Calculated properties

With HSE, we obtain for Au2 Hf3 Nb3 in R32 a D(E) averaged from about 0.4 eV below to about 0.4 eV above E_F of 0.471 states/eV per atom, a shear modulus (VRH average) of 83.94 GPa, an isotropic Young's modulus in the Voigt–Reuss–Hill (VRH) scheme of 215.0 GPa, a highest phonon frequency at q = 0 for the cell used in the calculation of 276.9 cm⁻¹, a Nb₃Au–Hf₃Au mixing energy (Pm3̄n endmembers as reference) of -60.19 meV atom⁻¹ and a ν_VRH of 0.281.
Calculations on LaCuGa3 in Fmm2 with HSE yield a D(E) averaged from about 0.4 eV below to about 0.4 eV above E_F of 0.265 states/eV per atom.
Calculations on Co2 Fe2 Mn1 Sc1 in Imm2 with HSE (remark: doubtful: it relaxed to a cell whose proportions differ from the given one's by over 8%) yield a D(E) averaged from about 0.4 eV below to about 0.4 eV above E_F of 0.432 states/eV per atom, an electron spin polarization in an energy window around E_F of -29.00 %, a highest phonon frequency at q = 0 for the cell used in the calculation of 332.9 cm⁻¹ and a highest spin moment of any atom of 4.095 μ_B.
Calculations on Au3Ga3SSe5 in Cm (on the lattice of In3Ga3SSe5) with r²SCAN yield a D(E) averaged from about 0.4 eV below to about 0.4 eV above E_F of 0.293 states/eV per atom.
Calculations on D1a MoNi₄ with LDA (VWN) yield a D(E) averaged from about 0.4 eV below to about 0.4 eV above E_F of 1.050 states/eV per atom.
Calculations on Mo1 Si8 V1 W2 in Pmmm with r2SCAN+D3(BJ) yield a D(E) averaged from about 0.4 eV below to about 0.4 eV above E_F of 0.239 states/eV per atom.
Calculations on C6 Si3 Ta2 Ti1 in P3m1 with TM yield a D(E) averaged from about 0.4 eV below to about 0.4 eV above E_F of 0.306 states/eV per atom.
Calculations on TaMnIrRh in Pmmm with optB88-vdW yield a D(E) averaged from about 0.4 eV below to about 0.4 eV above E_F of 0.798 states/eV per atom, an electron spin polarization in an energy window around E_F of -25.24 % and a highest spin moment of any atom of 2.044 μ_B.